[r2SCAN] CaSc4O6 (Cmcm): shear elastic modulus = 83 GPa, Young's modulus = 213 GPa
[r2SCAN] Ta6Au7C4 (R3m): shear elastic modulus = 82 GPa, Young's modulus = 216 GPa
[r2SCAN+rVV10] BaLaYSnOS (P4/mmm): shear elastic modulus = 37 GPa, Young's modulus = 92 GPa
[r2SCAN+rVV10] PbS6Sc2Zr (C2/m): shear elastic modulus = 32 GPa, Young's modulus = 79 GPa
[r2SCAN+rVV10] CoSbSe (Pmn21): shear elastic modulus = 80 GPa, Young's modulus = 194 GPa
[r2SCAN] TaCu3Po4 (P-43m): shear elastic modulus = 20 GPa, Young's modulus = 49 GPa
[r2SCAN] Sr2Bi (I4/mmm): shear elastic modulus = 20 GPa, Young's modulus = 49 GPa
[r2SCAN] N3ReZr (Cmcm): shear elastic modulus = 148 GPa, Young's modulus = 382 GPa
[r2SCAN] ordered Hf0.8Ti0.2N (I4/m): shear elastic modulus = 169 GPa, Young's modulus = 420 GPa
[r2SCAN] Cu4ThZn (F-43m): shear elastic modulus = 38 GPa, Young's modulus = 103 GPa
[r2SCAN] BeBi7CuPd15 (P1): shear elastic modulus = 20 GPa, Young's modulus = 55 GPa
[r2SCAN+U] Cu16Gd7O32Zn (P1): shear elastic modulus = 64 GPa, Young's modulus = 169 GPa